Computed values

free-standing (110) slab of monoclinic (P21/c) HfO<sub>2</sub> with 8 cation layers, with 3 × (O added as a peroxide) on each face per 38 Å² cell
functional: r2SCAN+rVV10
remark: not checked against measurements; the k-mesh can miss a band edge
average ionization potential of the two surfaces: 7.05 eV
mean electron affinity of the two faces: 3.41 eV
calculated band gap E<sub>g</sub> (counting any surface states): 3.65 eV